Calculated properties

According to ωB97X-D3(BJ), Ni(acac)2 + SiH2Cl2 → Ni(SiHCl2)(acac) + Hacac (gas-phase silylation) (Hacac: acetylacetone (enol), acac: acetylacetonate) has a R_H–Si (reacting bond in reactant 2) of 1.47 Å and a MBO of the reacting H–Si bond in reactant 2 of 0.94.